[HSE] Mg₄Zn₃O₇ in R3, neutral oxygen-site vacancy (V_O) (site 2 of 3), supercell size: 28 atoms: calculated largest spacing between adjacent energy levels near the Fermi level = 3.708 eV, calculated energy of the lowest unoccupied state relative to the highest occupied state = 3.708 eV
[vdW-DF-C09] Cu₂Al₃ in P3̄m1, tin-on-copper substitution (Sn_Cu), sublattice concentration 1/12: electronic DOS in a window of about ±0.4 eV centered on the Fermi energy = 0.292 states/eV per atom
[DFT-LDA] AlSiP₃ in Pnma, (001) face, t_film = 12.1 Å: valence band maximum below the vacuum level = 5.28 eV
[HISS] BeZn₃Te₄ in I4̄2m, (100) face, t_film = 11.9 Å: calculated Eg = 1.92 eV
[r²SCAN] Zr₄V₃Fe₃W₂ in R3̄m: electronic DOS in a window of about ±0.4 eV centered on the Fermi energy = 1.000 states/eV per atom, spin polarization around the Fermi energy = 13.04 %, maximum atom-resolved spin moment = 2.447 μB
[HSE06+D3(BJ)] ZrV₂SnSe₈ in C2: magnetic moment = 0.17 μB per atom
[DFT-LDA] AgCu₂BiF₈ in I4̄, neutral copper-site vacancy (V_Cu) (site 1 of 2), supercell size: 24 atoms (remark: doubtful): calculated largest spacing between adjacent energy levels near the Fermi level = 3.405 eV, calculated energy of the lowest unoccupied state relative to the highest occupied state = 0.000 eV
[r²SCAN] FeNi₅ in Amm2, gold-on-iron substitution (Au_Fe), sublattice concentration 1/6: energy of substitution = 1.15 eV